Computed values

Within CAM-B3LYP, AcAgOTe in P4/nmm is found to have a lowest optical-branch frequency at the BZ center (negative for an imaginary mode) of 41.51 cm^-1.
AuPdSb in F-43m was studied in PET-OMat-S (machine-learned potential), where its lowest optical-branch frequency at the BZ center (negative for an imaginary mode) equals 82.59 cm^-1.
B2 nickel monoaluminide was studied in LDA, where its E_f equals -0.69 eV atom⁻¹. As measured, NiAl (Pm-3m) has a formation enthalpy of -118 kJ/mol (ordered).
Within r²SCAN, NiSn2 in Fm-3m (remark: without LO-TO splitting) is found to have a top zone-centre optical mode of 166 cm^-1.
Ta3ZrTi2N6 in P4/mmm was studied in PET-OMat-S (machine-learned potential), where its bulk modulus K equals 284 GPa.
Mg2Al3InSe8 in R-3m was studied in PBEsol, where its modulus of rigidity (Hill average) equals 25.00 GPa, its Hill Young's modulus EH equals 66.37 GPa, its highest zone-center phonon frequency of the computed cell equals 350.2 cm^-1, its mixing enthalpy with respect to Fd-3m MgAl2Se4 and Fd-3m MgIn2Se4 equals 7.861 meV per atom, its Poisson's ratio (Voigt–Reuss–Hill average) equals 0.327 and its longitudinal wave velocity of the polycrystalline aggregate equals 4.636 km s⁻¹.
Mg4SeTe3 in R3m was studied in HSE06, where its E_f equals -1.12 eV atom⁻¹.
Within LDA, InGa2AlAs4 in Pmm2 is found to have a lowest optical-branch frequency at the BZ center (negative for an imaginary mode) of 51.27 cm^-1.
Within vdW-DF-C09, molybdenum diarsenide in Cmc21 (remark: doubtful: it includes the strain energy of another functional's geometry) is found to have an E_f of -0.17 eV atom⁻¹.
Hf2Zr4Ga3N3 in P1 was studied in r²SCAN, where its cell volume per atom equals 15.9 Å3/atom.
Within HISS, TaW3Rh2 in Cmmm is found to have a DOS near EF (about ±0.2 eV) of 0.414 states/eV per atom.
Sb2Te2O7 in C2/m was studied in LDA, where its cell volume per atom equals 14.7 Å3/atom.
LaAg2Al2 in I4/mmm was studied in PBEsol, where its DOS near EF (about ±0.2 eV) equals 0.640 states/eV per atom.
Within HSE06, MgHgS2 in Pmn21 (remark: without LO-TO splitting) is found to have a top zone-centre optical mode of 362 cm^-1.
AuCoO2 in R-3m was studied in HISS, where its cell volume per atom equals 10.8 Å3/atom.
Within PBEsol, ScSbO4 in P21/c is found to have an orientationally averaged effective hole mass (harmonic average) of 1.839 mₑ, a modulus of rigidity (Hill average) of 95.32 GPa, a Hill Young's modulus EH of 244.6 GPa, a Poisson's ratio (Voigt–Reuss–Hill average) of 0.283 and a longitudinal wave velocity of the polycrystalline aggregate of 7.652 km s⁻¹.